Task: estimate the G0W0@ωB97X-D3(BJ)//ωB97X-D3(BJ) result for gaseous SbCl3(OMe2) (name: trichloro(dimethyl ether)antimony) (remark: not checked against measurements).
Answer: negative of the energy of occupied level 14 relative to vacuum, counted from the highest, degenerate levels grouped 18.1 eV, negative of the energy of occupied level 15 relative to vacuum, counted from the highest, degenerate levels grouped 22.0 eV, negative of the energy of occupied level 16 relative to vacuum, counted from the highest, degenerate levels grouped 24.2 eV, negative of the energy of occupied level 17 relative to vacuum, counted from the highest, degenerate levels grouped 24.5 eV, negative of the energy of occupied level 18 relative to vacuum, counted from the highest, degenerate levels grouped 25.6 eV and negative of the energy of occupied level 19 relative to vacuum, counted from the highest, degenerate levels grouped 32.7 eV